Simulation summary

r2SCAN predicts that Ba4Ta2O9 (P63/m) has a density ρ of 6.59 g/cm^3, a decomposition energy (negative if stable) of -15 meV per atom and an energy of cohesion of 6.52 eV/atom. r2SCAN gives CoPt3O6 (Cmmm) a density ρ of 11.03 g/cm^3, a decomposition energy (negative if stable) of 43 meV per atom and an energy of cohesion of 4.64 eV/atom. vdW-DF3-opt2 gives the niobium selenide NbSe5 (P-1) a density ρ of 5.54 g/cm^3, a decomposition energy (negative if stable) of 53 meV per atom and a density of states at the Fermi energy of 0.40 per eV per atom. r2SCAN predicts that Sc3Sn7 intermetallic (Cmmm) has a density ρ of 6.70 g/cm^3, a decomposition energy (negative if stable) of 77 meV per atom, an energy of cohesion of 3.84 eV/atom and a density of states at the Fermi energy of 0.37 per eV per atom.